[HLE17] ScIrAu2 (P4/mmm): DOS within ~0.4 eV of E_F = 0.217 states/eV per atom
[DFT-PBEsol] MgCu5 (P6/mmm): DOS within ~0.4 eV of E_F = 0.333 states/eV per atom
[MS1] Hf3Fe8Ga (Cm): DOS within ~0.4 eV of E_F = 0.695 states/eV per atom, spin polarization near E_F = -10.47 %, largest atomic spin magnetic moment = 2.089 μ_B
[LAK] Zr6MnSn2 (P-62m): DOS within ~0.4 eV of E_F = 0.926 states/eV per atom
[rMS-RPBEl] CaTi2O4 (Cmcm), Na_Ti center, with 12.5% sodium: DOS within ~0.4 eV of E_F = 0.282 states/eV per atom
[DFT-HSE06] LaCo2Zn5 (Immm), neutral V_La center, calculated in a cell of 32 atoms: DOS within ~0.4 eV of E_F = 0.436 states/eV per atom
[DFT (LDA)] ordered Sb2Se0.5Te2.5 (Imm2), neutral V_Sb center (site 2 of 4), calculated in a cell of 30 atoms (remark: doubtful: the cells may differ in a second way, such as a distortion that only some of them made, so their differences needn't come from the stated change): DOS within ~0.4 eV of E_F = 0.514 states/eV per atom
[r2SCAN+SOC] Ge6Si5C3 (Cm), neutral V_Ge center (site 6 of 6), calculated in a cell of 28 atoms: DOS within ~0.4 eV of E_F = 0.092 states/eV per atom
[DFT-HSE06] AgCuIn4 (Fmmm), neutral V_In center (site 2 of 2), calculated in a cell of 24 atoms: DOS within ~0.4 eV of E_F = 0.340 states/eV per atom
[rev-vdW-DF2] Hf2MnIr (Fm-3m), Cu_Ir center, 1-in-8 replacement: DOS within ~0.4 eV of E_F = 0.367 states/eV per atom
[DFT-HSE06] Ba3Cu3Si2 (R-3m), neutral H_i center, calculated in a cell of 32 atoms: DOS within ~0.4 eV of E_F = 0.318 states/eV per atom
[DFT-HSE06] VGa3 (I4/mmm), Hg_Ga center (site 2 of 2), 1-in-27 replacement: DOS within ~0.4 eV of E_F = 0.215 states/eV per atom
[DFT-r2SCAN] Sr2Ti2AsSbOF2 (I4mm), S_O center, 1-in-4 replacement: DOS within ~0.4 eV of E_F = 0.369 states/eV per atom
[DFT-HSE06] Sn2Te (P2_1/m): DOS within ~0.4 eV of E_F = 0.119 states/eV per atom
[DFT-HSE06] Ni2AuIn (P4/mmm) (remark: doubtful: the average over energy may be far from the value at the Fermi level itself, and can even change the other way): DOS within ~0.4 eV of E_F = 0.259 states/eV per atom
[DFT-PBEsol] YIn2SnSe4 (P2/m), Sb_Sn center, 1-in-4 replacement: DOS within ~0.4 eV of E_F = 0.296 states/eV per atom
[DFT-PBEsol] Ca2Ir4ZnP3 (P-4m2), neutral V_P center (5-fold site), calculated in a cell of 30 atoms: DOS within ~0.4 eV of E_F = 0.348 states/eV per atom
[DFT-PBEsol] Ba2La2Co4O11 (Pmmm), neutral V_O center (site 4 of 6), calculated in a cell of 38 atoms: DOS within ~0.4 eV of E_F = 0.700 states/eV per atom, spin polarization near E_F = -55.47 %, net spin magnetic moment per cell = 13.29 μ_B, largest atomic spin magnetic moment = 1.993 μ_B
[HISS] Sc3PtGa2Al3 (P-62m), Mn_Sc center, 1-in-9 replacement: DOS within ~0.4 eV of E_F = 0.166 states/eV per atom, spin polarization near E_F = 9.18 %, net spin magnetic moment per cell = 4.772 μ_B, largest atomic spin magnetic moment = 4.555 μ_B
[DFT-r2SCAN] VPd4Cu3 (Pmma) (remark: doubtful: a missing or small moment may come from starting with too little spin, or none): DOS within ~0.4 eV of E_F = 0.731 states/eV per atom
[DFT-HSE06] ordered Ba0.5Sr0.5Al2 (F-43m), neutral Sr_Ba center, calculated in a cell of 24 atoms: DOS within ~0.4 eV of E_F = 0.434 states/eV per atom
[DFT-PBEsol] Ge3Si2C (P3m1), Ga_Si center (site 1 of 2), 1-in-18 replacement: DOS within ~0.4 eV of E_F = 0.111 states/eV per atom
[DFT-HSE06] Ti3C2O (C2/m), neutral V_C center (site 3 of 3), calculated in a cell of 36 atoms: DOS within ~0.4 eV of E_F = 0.294 states/eV per atom
[DFT-HSE06] Cu2ZnO4 (R3m), Al substituting for Zn (6-fold site), 1 in 4: DOS within ~0.4 eV of E_F = 0.287 states/eV per atom
[DFT-PBEsol] Fe3Co2Pt7Ni2 (P4/mmm), Al_Pt center (next to 8 Co and 4 Pt), with 7.14% aluminum: DOS within ~0.4 eV of E_F = 1.072 states/eV per atom, spin polarization near E_F = -33.89 %, net spin magnetic moment per cell = 29.74 μ_B, largest atomic spin magnetic moment = 2.875 μ_B
[r2SCAN+rVV10] Sc5GeSe5 (P-1), neutral V_Se center (site 1 of 3), calculated in a cell of 33 atoms: DOS within ~0.4 eV of E_F = 0.384 states/eV per atom
[HISS] Ba2Ga3Si (Fmmm), In_Si center, 1-in-4 replacement: DOS within ~0.4 eV of E_F = 0.353 states/eV per atom
[DFT-r2SCAN] Mo2RhPt (P4/mmm), neutral Pt_Mo center, calculated in a cell of 32 atoms: DOS within ~0.4 eV of E_F = 0.737 states/eV per atom
[DFT-HSE06] VPdAg (C2/c): DOS within ~0.4 eV of E_F = 0.530 states/eV per atom
[DFT-r2SCAN] Hf3Ta3NbC7 (I4mm), P_C center (site 1 of 7), with 7.14% phosphorus: DOS within ~0.4 eV of E_F = 0.266 states/eV per atom
[DFT-r2SCAN] Hf6C3O2 (C2/m): DOS within ~0.4 eV of E_F = 0.270 states/eV per atom, Hill-averaged shear modulus G_H = 126.5 GPa, Young's modulus (Voigt–Reuss–Hill average) = 315.7 GPa, Poisson's ratio from the Hill-averaged bulk and shear moduli = 0.248, longitudinal wave velocity of the polycrystalline aggregate = 5.379 km s⁻¹, isotropic aggregate V_S = 3.113 km s⁻¹
[optB88-vdW] Pt2Te3 (C2/m), Al_Pt center (next to 3 Pt and 3 Te), 1-in-12 replacement: DOS within ~0.4 eV of E_F = 0.352 states/eV per atom